According to r²SCAN+rVV10, Si0.5Ge0.5(100) with the buckled-dimer p(2×2) reconstruction, originally bare, with an adsorbed HF density of 4.9 nm⁻² (1.23 nm² cell) (remark: a rebuilt layer, which a real surface needn't reach; one random arrangement of the alloy) has a mean Bader charge of lifted surface Si bonded to 3 F from the added atoms, before modification of 0.21 e and a ⟨q_Bader⟩ after modification, lifted surface Si bonded to 3 added F of 2.60 e. At the r²SCAN+rVV10 level, hydroxylated α-Al2O3(1-102), with 4.1 terminal OH and 4.1 bridging OH per nm², after replacing 8.2 OH per nm² by Cl (1.22 nm² cell) (remark: a rebuilt layer, which a real surface needn't reach; the starting surface has a lower form) shows a mean net atomic charge (Bader) before modification, surface Al that gains 1 added Cl neighbours of 2.59 e, a mean Bader charge of surface Al bonded to 1 added Cl, after modification of 2.57 e, a pre-modification average Al–O back-bond distance (bonds that remain unbroken) at surface Al sites that bind 1 added Cl of 1.927 Å and an avg. Al-O back bond length, modified surface, intact bonds, surface Al with 1 added Cl of 1.881 Å. According to r²SCAN+rVV10, F adsorbed on clean Au(111), coverage 27.5 nm⁻² (0.87 nm² cell) (remark: a rebuilt layer, which a real surface needn't reach) has a mean net atomic charge (Bader) before modification, surface Au that gains 1 added F neighbours of 0.00 e, a mean Bader charge of surface Au bonded to 1 added F, after modification of 0.26 e, an average initial length of the Au–Au back bonds left unbroken by the modification, for surface Au atoms that bond to 1 added F of 2.903 Å and a mean d(Au–Au) of intact back bonds, post-modification, surface Au with 1 added F of 2.889 Å. According to r²SCAN+rVV10, AlN(0001) with 3 F per 4 outermost Al atoms, after adsorbing 2.0 HF per nm² (1.00 nm² cell) (remark: a rebuilt layer, which a real surface needn't reach; the polar slab has an unscreened field) has a mean Bader charge of lifted surface N bonded to 2 H from the added atoms, before modification of -2.46 e, a ⟨q_Bader⟩ after modification, lifted surface N bonded to 2 added H of -1.66 e, a N–Al bond length before modification, averaged over the intact back bonds of raised surface N bonded to 2 added H of 1.921 Å and a mean interatomic distance r(N–Al) in the modified structure for intact back bonds of outward-displaced surface N coordinated by 2 added H of 1.980 Å.